DFT results

According to HSE06 on r²SCAN geometries, a Ga atom (bonded to 4 O; 2.82 Å from the defect) at an O vacancy holding one H (charge -1; as H on metal; the missing O was bonded to 1 In, 1 Ga and 2 Zn; nearest metals Ga at 1.7 Å, Zn at 2.0 Å, Zn at 2.4 Å, In at 3.1 Å and Ga at 3.2 Å) in amorphous InGaZnO4 (remark: such values missed their lab check; a learned potential made the glass; it may ionize in a larger cell; metals trap two of the electrons, and in HSE06 such forms are almost never as stable as charge +1) has a ⁷¹Ga quadrupole coupling constant (C_Q) of -17.5 MHz.
At the LAK on r²SCAN geometries level, a Ga atom (neighbours O at 1.85, 1.88 and 1.96 Å; H at 1.55 Å; nearest metal Zn at 2.75 Å; 1.55 Å from the defect) at an O vacancy holding two H (charge 0; as two H on metals; the missing O was bonded to 1 Ga and 3 Zn; nearest metals Zn at 2.0 Å, Zn at 2.1 Å, Ga at 2.6 Å, Zn at 2.8 Å and Zn at 3.3 Å) in amorphous 1:3:6 indium-gallium-zinc oxide (remark: such values missed their lab check; a learned potential made the glass) shows a ⁷¹Ga quadrupole coupling constant (C_Q) of 30.8 MHz and an asymmetry parameter η of the electric field gradient tensor of 0.82.
At the LAK on r²SCAN geometries level, a Ga atom (bonded to 4 O at 1.81 to 1.86 Å) (the lower in coupling of 2 such) in am-Ga2O3 (defect-free, quenched sample 4) (remark: such values missed their lab check; a learned potential made the glass) shows a ⁷¹Ga quadrupole coupling constant (C_Q) of 7.5 MHz.
At the LAK on r²SCAN geometries level, a Ga atom (bonded to 4 O; 3.70 Å from the defect) at interstitial H (charge -1; as H on metal; nearest metals Ga at 1.6 Å, Ga at 2.0 Å, Ga at 2.8 Å, In at 3.2 Å and In at 3.2 Å) in amorphous In-Ga oxide (In:Ga = 1:1) (remark: such values missed their lab check; a learned potential made the glass; usually not the lowest form at this charge) shows a ⁷¹Ga quadrupole coupling constant (C_Q) of 29.8 MHz.
At the r2SCAN level, a Ga atom (bonded to 5 O; 3.02 Å from the defect) at interstitial H (charge +1; as a hydroxyl; nearest metals In at 2.5 Å, Ga at 2.7 Å, In at 2.7 Å, In at 2.9 Å and Ga at 2.9 Å) in amorphous 2:1:2 indium-gallium-zinc oxide (remark: such values missed their lab check; a learned potential made the glass) shows a ⁷¹Ga quadrupole coupling constant (C_Q) of -16.0 MHz and an asymmetry parameter η of the electric field gradient tensor of 0.39.
According to r2SCAN, a Ga atom (bonded to 5 O; 3.92 Å from the defect) at an O vacancy holding one H (charge -1; as H on metal; the missing O was bonded to 2 Ga and 1 Zn; nearest metals Ga at 1.2 Å, Ga at 1.8 Å, Zn at 2.5 Å, Ga at 3.3 Å and Ga at 3.3 Å) in amorphous Ga-Zn oxide (Ga:Zn = 5:1) (remark: such values missed their lab check; a learned potential made the glass; metals trap two of the electrons, and in HSE06 such forms are almost never as stable as charge +1; the sign means little, as η is near 1) has a ⁷¹Ga quadrupole coupling constant (C_Q) of 9.2 MHz and an asymmetry parameter η of the electric field gradient tensor of 0.92.
At the HSE06 on r²SCAN geometries level, a Ga atom (bonded to 4 O; 2.96 Å from the defect) at interstitial H (charge -1; as H on metal; nearest metals Ga at 1.6 Å, Ga at 2.2 Å, Ga at 3.0 Å, Zn at 3.1 Å and Zn at 3.3 Å) in a-Ga-Zn-O (cation ratio Ga:Zn = 1:1) (remark: such values missed their lab check; a learned potential made the glass; usually not the lowest form at this charge) shows a ⁷¹Ga quadrupole coupling constant (C_Q) of 24.6 MHz.
At the r2SCAN level, a Ga atom (bonded to 4 O; 3.86 Å from the defect) at an O vacancy (charge 0; the missing O was bonded to 1 In, 1 Ga and 1 Zn; nearest metals Zn at 1.5 Å, Ga at 1.7 Å, In at 2.1 Å, Ga at 2.9 Å and Zn at 3.5 Å) in amorphous 2:1:1 indium-gallium-zinc oxide (remark: such values missed their lab check; a learned potential made the glass; the sign means little, as η is near 1) shows a ⁷¹Ga quadrupole coupling constant (C_Q) of 19.2 MHz and an asymmetry parameter η of the electric field gradient tensor of 0.90.
According to HSE06 on r²SCAN geometries, a Ga atom (bonded to 4 O at 1.82 to 1.88 Å) (the higher in coupling of 2 such) in amorphous 5:1:3 indium-gallium-zinc oxide (defect-free, quenched sample 1) (remark: such values missed their lab check; a learned potential made the glass) has a ⁷¹Ga quadrupole coupling constant (C_Q) of 14.0 MHz.
According to LAK on r²SCAN geometries, a Ga atom (neighbours O at 1.81, 1.84, 1.86 and 1.88 Å; nearest metal Zn at 2.79 Å; 2.88 Å from the defect) at an O vacancy (charge +2; the missing O was bonded to 2 Ga and 2 Zn; nearest metals Zn at 1.6 Å, Zn at 2.1 Å, Ga at 2.4 Å, Ga at 2.9 Å and Zn at 3.1 Å) in a-Ga-Zn-O (cation ratio Ga:Zn = 1:2) (remark: such values missed their lab check; a learned potential made the glass; includes a lasting rearrangement of the glass) has a ⁷¹Ga quadrupole coupling constant (C_Q) of 14.8 MHz and an asymmetry parameter η of the electric field gradient tensor of 0.69.
At the r2SCAN level, a Ga atom (neighbours O at 1.81, 1.88 and 1.88 Å; H at 1.56 Å; nearest metal Zn at 2.71 Å; 1.56 Å from the defect) at interstitial H (charge -1; as H on metal; nearest metals Ga at 1.6 Å, Zn at 1.9 Å, Zn at 2.3 Å, In at 3.0 Å and Zn at 3.2 Å) in amorphous 1:1:2 indium-gallium-zinc oxide (remark: such values missed their lab check; a learned potential made the glass; usually not the lowest form at this charge; includes a lasting rearrangement of the glass) shows a ⁷¹Ga quadrupole coupling constant (C_Q) of -17.3 MHz and an asymmetry parameter η of the electric field gradient tensor of 0.72.
According to HSE06 on r²SCAN geometries, a Ga atom (bonded to 4 O; 3.45 Å from the defect) at interstitial H (charge -1; as a hydroxyl; nearest metals Ga at 2.4 Å, In at 2.6 Å, In at 2.7 Å, In at 3.2 Å and In at 3.2 Å) in amorphous 2:2:1 indium-gallium-zinc oxide (remark: such values missed their lab check; a learned potential made the glass; metals trap two of the electrons, and in HSE06 such forms are almost never as stable as charge +1; includes a lasting rearrangement of the glass) has a ⁷¹Ga quadrupole coupling constant (C_Q) of -18.8 MHz.
According to LAK on r²SCAN geometries, a Ga atom (bonded to 4 O; to 5 O without the defect; 3.53 Å from the defect) at an O vacancy (charge +2; the missing O was bonded to 4 Ga; nearest metals Ga at 2.2 Å, Ga at 2.2 Å, Ga at 2.5 Å, Ga at 2.7 Å and Ga at 3.5 Å) in a-In-Ga-O (cation ratio In:Ga = 1:5) (remark: such values missed their lab check; a learned potential made the glass; the sign means little, as η is near 1) has a ⁷¹Ga quadrupole coupling constant (C_Q) of 14.5 MHz.
According to HSE06 on r²SCAN geometries, a Ga atom (bonded to 4 O; 3.04 Å from the defect) at an O vacancy holding one H (charge -1; as H on metal; the missing O was bonded to 2 Ga and 1 Zn; nearest metals Ga at 1.3 Å, Ga at 2.0 Å, Zn at 2.1 Å, Ga at 3.1 Å and Ga at 3.3 Å) in a-Ga-Zn-O (cation ratio Ga:Zn = 2:1) (remark: such values missed their lab check; a learned potential made the glass; metals trap two of the electrons, and in HSE06 such forms are almost never as stable as charge +1) has a ⁷¹Ga quadrupole coupling constant (C_Q) of -14.9 MHz.
According to r²SCAN with semicore states, a Ga atom (bonded to 4 O at 1.83 to 1.96 Å) in amorphous 3:2:1 indium-gallium-zinc oxide (defect-free, quenched sample 1) (remark: such values missed their lab check; a learned potential made the glass) has a ⁷¹Ga quadrupole coupling constant (C_Q) of -26.7 MHz.
According to HSE06 on r²SCAN geometries, a Ga atom (bonded to 4 O; 3.41 Å from the defect) at interstitial H (charge -1; as a hydroxyl; nearest metals In at 2.7 Å, In at 2.8 Å, In at 2.8 Å, Ga at 2.9 Å and Zn at 3.3 Å) in amorphous 3:1:2 indium-gallium-zinc oxide (remark: such values missed their lab check; a learned potential made the glass; it may ionize in a larger cell; metals trap two of the electrons, and in HSE06 such forms are almost never as stable as charge +1) has a ⁷¹Ga quadrupole coupling constant (C_Q) of -13.0 MHz.
According to LAK on r²SCAN geometries, a Ga atom (bonded to 5 O; 3.95 Å from the defect) at an O vacancy (charge 0; the missing O was bonded to 2 In and 2 Ga; nearest metals Ga at 1.5 Å, In at 1.9 Å, In at 2.3 Å, Ga at 2.5 Å and Ga at 3.4 Å) in a-In-Ga-O (cation ratio In:Ga = 1:2) (remark: such values missed their lab check; a learned potential made the glass) has a ⁷¹Ga quadrupole coupling constant (C_Q) of 14.2 MHz.
According to r2SCAN, a Ga atom (bonded to 4 O at 1.83 to 1.91 Å) in a-In-Ga-O (cation ratio In:Ga = 3:1) (defect-free, quenched sample 1) (remark: such values missed their lab check; a learned potential made the glass) has a ⁷¹Ga quadrupole coupling constant (C_Q) of 13.6 MHz and an asymmetry parameter η of the electric field gradient tensor of 0.66.
According to LAK on r²SCAN geometries, a Ga atom (bonded to 5 O; 3.75 Å from the defect) at an O vacancy holding one H (charge -1; as H on metal; the missing O was bonded to 3 In and 1 Zn; nearest metals In at 1.9 Å, In at 2.2 Å, In at 2.2 Å, In at 2.4 Å and Zn at 2.9 Å) in amorphous 4:2:3 indium-gallium-zinc oxide (remark: such values missed their lab check; a learned potential made the glass; it may ionize in a larger cell; metals trap two of the electrons, and in HSE06 such forms are almost never as stable as charge +1) has a ⁷¹Ga quadrupole coupling constant (C_Q) of 22.3 MHz.
According to HSE06 on r²SCAN geometries, a Ga atom (bonded to 4 O at 1.82 to 1.90 Å) in a-In-Ga-O (cation ratio In:Ga = 2:1) (defect-free, quenched sample 2) (remark: such values missed their lab check; a learned potential made the glass) has a ⁷¹Ga quadrupole coupling constant (C_Q) of 16.9 MHz.